Computed values

Calculations on an O atom (bonded to 3 Ga at 1.86 to 1.92 Å) (the higher in coupling of 2 such) in amorphous Ga2O3 (quenched sample no. 7, free of defects) with r²SCAN with semicore states (remark: such values missed their lab check; a learned potential made the glass) yield a ¹⁷O QCC (C_Q) of 7.41 MHz.
Calculations on the etch step (*Si)2(*SiH)SiF + HF(g) + H2O(g) → (*Si)(*SiH)SiF2 + *SiH + H2O(g) (HF breaking the Si-Si back bond, with H2O as the proton's relay; doped with P; P in place of a subsurface Si, two bonds from the site) on H-terminated Si(100)-(2×1) (one H per dimer atom) (1.18 nm² surface cell) with rev-vdW-DF2//r²SCAN+rVV10 (remark: not checked against measurements; a state is metallic, and so sensitive to the k-mesh; for very heavy doping, and the dopant's effect is uncertain by about 0.1 eV) yield a ΔE_rxn with reactants and products at infinite separation of -0.19 eV and an energy of the adsorbed products relative to the separated reactants of -0.56 eV.
With PBEsol on r²SCAN geometries, we obtain for tungsten substituting for hafnium in B2 Hf1 (space group #191) (remark: not checked against measurements; may not be converged with the cell's size) a solution energy of W relative to bulk W and bulk Hf of 2.73 eV.
Calculations on a near-interface Ge vacancy in SiO2/Si0.5Ge0.5(001) (Si0.5Ge0.5 pseudomorphic to Si) (depth in Si0.5Ge0.5 = 3.3 Å relative to interface 2, first-shell neighbours 2×Ge, 2×Si) with HISS (remark: one site in one model; a nearby site is lower; a lower state of another sort isn't counted; not converged with the cell's size; the same calculation in HSE06 missed its lab check) yield a spacing of the (q/q−1) and (q+1/q) charge transition levels, U_eff = ε(q/q−1) − ε(q+1/q), at q = 0 of 0.09 eV.
With r²SCAN+rVV10, we obtain for the reaction Al-O + CH3OH → Al-OCH3 + H-O of one molecule with one Al-O bond in a-LaAlO3 (in the reacted configuration of a chosen 1.81 Å Al–O bond whose attacked Al is bonded to 4 O and whose leaving O is bonded to 2 Al and 2 La at 94°, 97° and 158° to it) (remark: a learned potential made the glass; other bonds change too; the attacked bond doesn't fully break) a distance between the attacked Al and the leaving O of 1.82 angstrom, a distance between the attacked Al and the O of the molecule of 1.88 angstrom, a separation between the incoming molecule's O and the transferred H of 2.55 angstrom and a leaving O–transferred H separation of 0.98 angstrom.
Calculations on zinc blende ZnO with Li on 4.17% of the cation sites and Al on 4.17% of the cation sites (stress-free, one quasi-random Zn44Li2Al2O48 cell) with DFT (PBEsol) (remark: not checked against measurements) yield a total energy difference with respect to the wurtzite phase of 20.5 meV per formula unit.
Calculations on the magnesium-vacancy pair (Mg_Hf–V_O) in ferroelectric orthorhombic HfO2 (charge +1, spin 1/2, on the O site with 3 Hf at a mean 2.10 Å, about C1 symmetry, nucleus: Hf with 7 O at 2.09 to 2.21 Å, 2.14 Å from the atom with the most spin) with hybrid DFT (HSE06) (remark: this charge is never the stable one; the electron may be partly the host's own) yield an integrated spin magnetization in the atom's Voronoi volume of -0.011 electrons, a s contribution to the site's PAW-sphere spin magnetisation of -0.001 electrons, a spin-up minus spin-down p occupation in the atom's PAW sphere of -0.001 electrons and an atomic d spin population ρ_d (PAW sphere) of -0.011 electrons.
Calculations on a surface F atom (bonded to Al, and to Zn of the adsorbate; 0.1 Å below the adsorbate-free surface's top heavy atom; one of 3 alike) beside reacted ZnEt2 (split into C2H5Zn (on F) and C2H5 (on Al)) on AlN(0001) with a 3:4 ratio of adsorbed F to top-layer Al (adsorbate coverage of 1.00 per nm²) with r²SCAN on r²SCAN+rVV10 geometries (remark: the slab has an unscreened polarization field; other products may be lower) yield a net Bader charge of the fluorine atom in the ground state of -0.85 e, a final-state Bader charge of F, including the core-hole charge of -0.05 e and a range of initial-state F 1s core-level shifts among like atoms (max − min) of 0.29 eV.
Calculations on gaseous Nb(iPr)Cl4⁺ (doublet, cation of: tetrachloro(isopropyl)niobium) with ωB97X-D3(BJ) yield a Hirshfeld charge on Nb of 0.80 e, a Hirshfeld charge on the isopropyl group of 0.24 e, a Hirshfeld partial charge on each chlorine atom of -0.02 e, a net Hirshfeld spin population at the Nb site of 0.15, a Hirshfeld spin density on the isopropyl (iPr) ligand of 0.74 and a Hirshfeld spin population on each Cl atom of 0.04.
With rev-vdW-DF2, we obtain for the reaction RhCp(CO)2* → Rh(CO)2* + (Cp)* on Rh(211) precovered with 1.7 (Cp) per nm² (surface cell area 1.78 nm²) (remark: this method missed its lab check on clean surfaces' barriers; the layer rearranges into a higher form than its reference, and a lower one may exist; the search may have missed a lower arrangement of the layer; the clean surface's value is doubtful) a ΔE_a,app (covered − clean), with gas-phase reference states of 0.80 eV.
Calculations on the reaction Al* + TMEDA(g) → Al(TMEDA)* (TMEDA = tetramethylethylenediamine) at a top Al atom (originally bonded to 5 F) on amorphous AlF3 (1.39 nm² cell) with rev-vdW-DF2//r²SCAN+rVV10 (remark: not checked against measurements; a state may be metastable; one site of one small amorphous model) yield a reaction energy ΔE for taking up the ligand of -1.88 eV.
With ωB97X-D3(BJ), we obtain for gaseous Te(NH2)(NEt2) (name: amido(diethylamido)tellurium) a Hirshfeld charge on Te of 0.23 e, a Hirshfeld charge of the amido ligand of -0.11 e and a Hirshfeld charge on the NEt2 ligand of -0.12 e.
With hybrid DFT (HSE06), we obtain for the zirconium-oxygen pair (Zr_La–O_i) in hexagonal La2O3 (charge 0, spin 1/2, about Cs symmetry, nucleus: La with 8 O at 2.38 to 2.98 Å, 2.98 Å from the atom with the most spin, mean of 2 alike) (remark: this charge is never the stable one) an integrated spin magnetization in the atom's Voronoi volume of -0.008 electrons, a spin-up minus spin-down p occupation in the atom's PAW sphere of -0.001 electrons, an atomic d spin population ρ_d (PAW sphere) of -0.004 electrons and a f-projected spin magnetization within the atom's PAW sphere of -0.001 electrons.
With r²SCAN+rVV10//rev-vdW-DF2, we obtain for the reaction ZrCl* + H* → Zr* + HCl* on Al-terminated D023-ZrAl3(110) (remark: the same calculation in rev-vdW-DF2 missed its lab check; a lower minimum lies just before the saddle; no saddle was found on the path; the top lies below the separated reactants or products) an energy barrier of the proposed pathway from the isolated adsorbed reactants of 2.73 eV.
Calculations on one CO2 molecule in a-GeSe2 (at one supercell's bottleneck, with a closest C–Se contact of 2.99 Å and its centre 1.75 Å from the nearest atom of the empty host) with transition-state theory on r²SCAN+rVV10 (remark: not checked against measurements; a learned potential made the glass; may hold only below about 10^5 Pa; counted from a lower form of the glass; uncertain by an order of magnitude or more; a real film may be far more permeable) yield a log10 of that cell's dilute-gas permeability in mol/(m s Pa) at 25 °C of -31.0.
With DD-PBE0 on HSE06 geometries, we obtain for Re on Mg's site in MgO (space group Fm-3m) (charge +2, spin 3/2, about Oh symmetry) a combined contribution of all magnesium atoms to the net spin magnetisation of 0.02 electrons, a combined contribution of all oxygen atoms to the net spin magnetisation of 0.69 electrons and a combined contribution of all rhenium atoms to the net spin magnetisation of 2.28 electrons.